Simulation summary

With r2SCAN meta-GGA, we obtain for InAlP2 (P-4m2) with Sn on 12.5% of the In sites (1.4×10²¹ cm⁻³) (ordered alloy, periodic array of neutral dopants, at the undoped r2SCAN lattice, no spin-orbit coupling) (remark: not checked against measurements) a magnetic moment on Sn of 0.01 μB and a magnetic moment on Sn's neighbors of 0.03 μB.